| Compound | Symmetry | Case | Method | Remark | Result |
|---|---|---|---|---|---|
| the reaction Al(CH3CH(CH2)CH3)2(Cp)* → Al(CH3CH(CH2)CH3)2* + (Cp)* on Al-terminated NiAl(100) | - | - | r2SCAN+rVV10//rev-vdW-DF2 | this method puts whole depositions too far uphill; a bond is so stretched that an adsorbate may be little more than its pieces; an adsorbate's ring lies on the surface, and has nearly left its metal | energy change of the surface reaction, each species adsorbed on its own -0.77 eV |
| m-phase HfO2(001) on an amorphous SiO2 layer | - | O atom (bonded to 3 Hf at 2.02 to 2.07 Å; 2.3 Å from the defect's centre; 6.0 Å into the monoclinic HfO2 from the interface) at interstitial H (charge -1; 4.5 Å into the monoclinic HfO2 from the interface) in a stack | r2SCAN ΔSCF on HSE06 geometries | atoms' shifts narrowly missed their lab check; one small model of the interface | O 1s XPS chemical shift from the mean line inside the monoclinic HfO2 layer of the defect-free stack -0.43 eV |
| the transition state for diffusion of H into the Mo/Si-terminated tetragonal MoSi2(110) surface | - | the most weakly bound atom of an adsorbed layer of 9.3 H atoms/nm² (5 per cell), with the others left on the surface, between its most stable site up to 2.15 Å deep and that 2.15 to 4.3 Å deep | rev-vdW-DF2 | - | H local-mode frequency, lower of two normal to the migration path, host frozen 1580 cm⁻¹; frozen-host vibration frequency of the hydrogen atom for the harder of its two modes transverse to the path 1817 cm⁻¹ |
| bixbyite In2O3 | Ia-3 | Ti on In's site next to interstitial O, charge +2, spin 1/2, on the In site with 6 O at a mean 2.19 Å, about C1 symmetry, nucleus: In with 6 O at 2.13 to 2.24 Å, 4.94 Å from the atom with the most spin | HSE06 | the sign means little, as η is near 1 | e²Qq/h of ¹¹⁵In 91.5 MHz; EFG asymmetry parameter η 0.97 |
| hydroxylated w-ZnO(0001) with a bridging OH coverage of 5.6 nm⁻² | - | C atom (bonded to 2 O, and to O of the surface) of intact adsorbed CO2, surface concentration Γ = 0.92 nm⁻² | HSE06 ΔSCF on r2SCAN+rVV10 geometries | not checked against measurements; the slab has an unscreened polarization field; a bond of the surface opens; less sure, as electrons probably drifted into a level that the hole pulls down | C 1s CLS relative to C coordinated to 2 O in an isolated CO2 molecule -5.48 eV |
| nitrogen on the oxygen site near the interface of a-HfO2 on a-InGa3Zn2O8 | - | at a depth of 0.6 Å in amorphous InGa3Zn2O8 from interface 1, with 1 Ga, 1 Hf and 1 Zn nearest neighbors | HSE06 | one site in one model; the glass itself may hold the carrier; includes a wider rearrangement of the stack; not converged with the cell's size; this method missed its lab check | thermodynamic transition level ε(+3/+2) relative to the valence band maximum of amorphous InGa3Zn2O8 2.46 eV; conduction band minimum of amorphous InGa3Zn2O8 minus the (+3/+2) charge transition level 0.40 eV; thermodynamic transition level ε(+3/+2) relative to the valence band maximum of amorphous HfO2 1.92 eV; conduction band minimum of amorphous HfO2 minus the (+3/+2) charge transition level 3.63 eV; thermodynamic transition level ε(+2/+1) relative to the valence band maximum of amorphous InGa3Zn2O8 2.74 eV; conduction band minimum of amorphous InGa3Zn2O8 minus the (+2/+1) charge transition level 0.12 eV |
| melt-quenched amorphous InGaZnO4 (quench rate 270 K/ps) | - | O atom (neighbours In at 2.09 Å (which has 3 O), In at 2.20 Å (5 O), In at 2.30 Å (6 O); 3.23 Å from the defect) at an O vacancy (charge 0; the missing O was bonded to 3 In and 1 Ga; nearest metals In at 1.5 Å, In at 2.1 Å, In at 2.4 Å, Ga at 2.8 Å and In at 3.7 Å), smeared by 1 eV, energy axis anchored to the peak position measured for ZnO | r2SCAN with a full core hole | not checked against measurements; a learned potential made the glass | σ_peak (O K-edge absorption, 1st of 3 peaks) 0.83 Mb; oxygen K-edge photoabsorption cross section at peak 2 of 3 0.70 Mb; O K-edge XAS peak height (absolute cross section, 3rd of 3 peaks) 0.46 Mb |
| cubic strontium titanium trioxide | #221 | Au_Sr center, dopant-favourable growth limit, (Δμ_Au, Δμ_Sr) = (0, -6.15) eV with respect to the elements | r2SCAN with HSE06 band edges | not checked against measurements | defect formation energy at the valence band maximum (q = +3) -0.04 eV; defect formation energy at the valence band maximum (q = +2) 0.37 eV; defect formation energy at the valence band maximum (q = +1) 1.15 eV; defect formation energy at the valence band maximum (q = 0) 2.92 eV; defect formation energy at the valence band maximum (q = -1) 4.32 eV; defect formation energy E^f for a mid-gap Fermi level 2.66 eV |